FeNi (space group Pm-3m) was studied in WC (remark: doubtful: the cell and its end members may not have kept one structure), where its enthalpy of mixing ΔH_mix with respect to pure Im-3m iron and Im-3m nickel equals 30.49 meV per atom.